Simulation summary

Phosphorus substituting for oxygen in indium gallium zinc oxide (InGaZnO4) (No. 10) (Ga and Zn ordered in rows, charge +2, spin 1/2, on the O site with 2 Ga and 2 Zn at a mean 2.03 Å, about C1 symmetry, nucleus: P with 1 O at 1.61 Å, 1 Zn at 2.30 Å and 2 Ga at 2.32 Å, part of the defect and with the most spin) was studied in r²SCAN on HSE06 geometries (remark: this charge is never the stable one; the isotropic part lacks core polarization), where its isotropic ³¹P hyperfine coupling a equals 194 MHz and its axial ³¹P hyperfine coupling b (A∥ = a + 2b) equals 198 MHz. Within r²SCAN+rVV10, the reaction Si-O + CH3OH → Si-OCH3 + H-O of one molecule with one Si-O bond in non-crystalline SiO2 (at one 1.61 Å bond picked as typical, with the attacked Si bonded to 4 O, and the leaving O to 2 Si at an angle of 158° to the bond) (remark: this method missed its lab check on reaction energies; a learned potential made the glass) is found to have a reaction energy (from the free gas and the empty glass, negative if favourable) of 0.41 eV.